Simulation summary

* orthorhombic germanium(II) sulfide (space group Pnma, orthorhombic), isolated sheet, layer number N = 1: rev-vdW-DF2 energy of cleavage 0.51 J m-2
* Ta3NbS8 (space group P-3m1, trigonal), isolated sheet, number of layers: 3: r2SCAN+D3(BJ) energy of cleavage 0.47 J m-2
* HfSTe (space group P3m1, trigonal), isolated sheet, number of layers: 3: PBE+D3(BJ) energy of cleavage 0.45 J m-2
* BiSbSeTe2 (space group P2/m, monoclinic), isolated sheet, number of layers: 2: r2SCAN+D3(BJ) energy of cleavage 0.31 J m-2
* SnGeSe4 (space group P2/m, monoclinic), isolated sheet, number of layers: 2: vdW-DF-cx energy of cleavage 0.31 J m-2
* BiSbTe3 (space group R3m, rhombohedral), isolated sheet, number of layers: 3: PBE+D3(BJ) energy of cleavage 0.47 J m-2
* ScSbSTe2 (space group R3m), sheet, 3 layers: LDA (VWN) (remark: doubtful: it includes the strain energy of another functional's geometry) energy of cleavage 0.70 J m-2
* Sb2SeTe2 (space group R3m), sheet, 1 layer: vdW-DF-C09 energy of cleavage 0.47 J m-2
* Bi4S3Te3 (space group C2/m, monoclinic), isolated sheet, layer number N = 1: MACE-MPA-0+D3(BJ) (machine-learned potential) energy of cleavage 0.35 J m-2
* ZrSnS4 (space group P2/m, monoclinic), isolated sheet, number of layers: 4: PET-OMat-S+D3(BJ) (machine-learned potential) energy of cleavage 0.38 J m-2
* WSSe (space group P-3m1), sheet, 2 layers: PBE+D3(BJ) energy of cleavage 0.62 J m-2
* tetradymite (Bi2Te2S), isolated sheet, number of layers: 2: DFT (LDA) energy of cleavage 0.25 J m-2
* GaGeTe (space group R-3m), sheet, 2 layers: SevenNet-0+D3(BJ) (machine-learned potential) energy of cleavage 0.30 J m-2
* antimony(III) sulfide (space group Pnma, orthorhombic), isolated sheet, number of layers: 2: PBE+D3 energy of cleavage 0.49 J m-2
* WS2 (space group P63/mmc), sheet, 2 layers: PBE+D3(BJ) energy of cleavage 0.58 J m-2
* WCTe (space group Cmc2_1, orthorhombic), isolated sheet, number of layers: 2: PBE+D3(BJ) (remark: doubtful) energy of cleavage -0.14 J m-2
* β-gallium monosulfide, isolated sheet, layer number N = 1: MACE-MPA-0+D3(BJ) (machine-learned potential) energy of cleavage 0.32 J m-2
* CuAl2S4 (space group R3m, rhombohedral), isolated sheet, layer number N = 1: vdW-DF-cx energy of cleavage 0.85 J m-2
* Mo2S3Se (space group Pm), sheet, 2 layers: r2SCAN+D3(BJ) energy of cleavage 0.46 J m-2
* 3R-MoSSe (space group R3m), sheet, 3 layers: r2SCAN+D3(BJ) energy of cleavage 0.53 J m-2
* antimony tritelluride (space group R-3m, rhombohedral), isolated sheet, number of layers: 3: PBE+D3(BJ) energy of cleavage 0.48 J m-2
* ScNbN2Br2 (space group Pmm2, orthorhombic), isolated sheet, number of layers: 2: DFT (LDA) energy of cleavage 0.30 J m-2
* InGaS2 (space group R3m), sheet, 3 layers: PET-OMAD-S+D3(BJ) (machine-learned potential) energy of cleavage 0.49 J m-2
* portlandite (CaH2O2), isolated sheet, number of layers: 2: MACE-MPA-0+D3(BJ) (machine-learned potential) energy of cleavage 0.41 J m-2